Calculated properties

a free-standing (001) film of 6 cation layers cut from polar orthorhombic (Pca21) Hf0.5Zr0.5O2 (polar axis c, Hf and Zr in alternate planes, with 1 × (O replaced by N on the positive face and O replaced by F on the negative face) per 26 Å² cell) was studied in one-shot HSE06 on r2SCAN+rVV10 orbitals and geometries (remark: not checked against measurements; rough, as the bare film leaves this phase), where its energy change from the bare film (per pair of charges put on the faces, taking up HF and NH3 and giving off H2O, negative if favorable) equals 2.676 eV. Within LAK on r2SCAN geometries, an In atom (bonded to 5 O at 2.12 to 2.21 Å) in indium gallium oxide (amorphous, 1 In per 2 Ga) (non-defective cell, melt-quench realization 8) (remark: such values missed their lab check, which had only other elements; a learned potential made the glass) is found to have a ¹¹⁵In quadrupolar coupling constant C_Q of -170 MHz. Within RPBE on rescaled rev-vdW-DF2 geometries, interstitially dissolved Cl in the subsurface region of Ti$_{5}$Si$_{3}$(0001) terminated by Si and Ti (energetically most favourable site 2.15–4.3 Å into the slab, at 2.1 Cl atoms per square nanometre) (remark: the same calculation in rev-vdW-DF2 missed its lab check on pure metals) is found to have an absorption energy of chlorine with respect to gaseous HCl minus half a molecule of H$_{2}$ (negative values are exothermic) of -0.01 eV and an energy difference ΔE with respect to Cl at the surface adsorption site of 2.26 eV. Within rev-vdW-DF2, a lone V adatom on an octahedrally coordinated (1T) ZrS$_{2}$ monolayer (remark: the same calculation in r2SCAN+rVV10 missed its lab check on metal adatoms) is found to have an E$_{ads}$ (vs. isolated atom, negative = bound) of -4.353 eV.